Computed values

ωB97X-D3(BJ) run on the reactant complex of the gas-phase ligand exchange MoBr4 + SiH(CH3)3 → MoHBr3 + SiBr(CH3)3, triplet finished: separation of the silicon and bromine atoms between which the reaction forms a bond = 3.67 Å, Mayer bond order of the new Si–Br bond made by the reaction = 0.02